Computed values

compound & space group & case & theory & remark & result \\
\hline
Cr$_{5}$B$_{2}$Ge & I4/mcm, tetragonal & - & rev-vdW-DF2 & - & density of electronic states g(E) within roughly 0.4 eV on either side of the Fermi level 1.077 states/eV per atom \\
Ir7Al & Immm & - & HSE06 & - & density of electronic states g(E) within roughly 0.4 eV on either side of the Fermi level 0.586 states/eV per atom \\
titanium iridium cobalt silicide (TiIrCoSi) & F-43m, cubic & Mg$_{\mathrm{Ti}}$ center, 25% Mg & PBEsol & not the ground state & density of electronic states g(E) within roughly 0.4 eV on either side of the Fermi level 0.470 states/eV per atom; DOS spin polarization near E$_{F}$ 20.59 %; net spin magnetic moment per cell 5.994 μ_B; maximum local spin moment 1.177 μ_B \\
Hf-Cu-Al compound HfCuAl$_{2}$ & P4/mmm, tetragonal & neutral Va$_{\mathrm{Hf}}$ center, 32-atom cell & r²SCAN & - & density of electronic states g(E) within roughly 0.4 eV on either side of the Fermi level 0.388 states/eV per atom \\
tantalum niobium titanium carbide (Ta$_{2}$Nb$_{2}$TiC$_{5}$) & R3m, rhombohedral & - & HSE06 & - & density of electronic states g(E) within roughly 0.4 eV on either side of the Fermi level 0.266 states/eV per atom \\
Fe-Pd-Pt compound FePd$_{4}$Pt$_{4}$ & C2/m, monoclinic & - & HSE06 & - & density of electronic states g(E) within roughly 0.4 eV on either side of the Fermi level 0.587 states/eV per atom; DOS spin polarization near E$_{F}$ -45.74 %; maximum local spin moment 3.792 μ_B \\
La-Co-Bi compound La$_{3}$CoBi & R-3m, rhombohedral & In$_{\mathrm{Bi}}$ center, 1 in 7 & HSE06 & - & density of electronic states g(E) within roughly 0.4 eV on either side of the Fermi level 0.701 states/eV per atom \\
HfMoN & P3m1 & neutral N vacancy, 27-atom cell & r²SCAN & - & density of electronic states g(E) within roughly 0.4 eV on either side of the Fermi level 0.395 states/eV per atom \\
Au-Cu compound AuCu$_{2}$ & P6$_{3}$/mmc, hexagonal & - & r²SCAN & - & density of electronic states g(E) within roughly 0.4 eV on either side of the Fermi level 0.302 states/eV per atom \\
corundum-type V2O3 & R-3c & P substituting for O, 1 in 24 & HSE06 & doubtful: the result may owe much to the strain of another method's geometry & density of electronic states g(E) within roughly 0.4 eV on either side of the Fermi level 0.013 states/eV per atom \\
A15 V$_{3}$Co & - & Re$_{\mathrm{Co}}$ center, 1 in 8 & r²SCAN+SOC & - & density of electronic states g(E) within roughly 0.4 eV on either side of the Fermi level 0.865 states/eV per atom \\
Sr-Pd-Au compound SrPd$_{3}$Au$_{2}$ & P6/mmm, hexagonal & neutral Va$_{\mathrm{Au}}$ center, 36-atom cell & PBEsol & - & density of electronic states g(E) within roughly 0.4 eV on either side of the Fermi level 0.601 states/eV per atom \\
NbSn2S6 & - & Sb substituting for Sn in a sheet, 1 in 8 & r²SCAN+D3(BJ) & - & density of electronic states g(E) within roughly 0.4 eV on either side of the Fermi level 0.194 states/eV per atom \\
Co-Pt-Al compound CoPt$_{2}$Al$_{4}$ & P2/m, monoclinic & - & GAM & - & density of electronic states g(E) within roughly 0.4 eV on either side of the Fermi level 0.265 states/eV per atom \\
tin telluride (Sn$_{5}$Te$_{7}$) & P-3m1, trigonal & - & HSE06 & - & density of electronic states g(E) within roughly 0.4 eV on either side of the Fermi level 0.443 states/eV per atom \\
ScTiCu$_{4}$GaAl & P4/mmm, tetragonal & Pb$_{\mathrm{Al}}$ center, 1 in 4 & HSE06 & - & density of electronic states g(E) within roughly 0.4 eV on either side of the Fermi level 0.239 states/eV per atom \\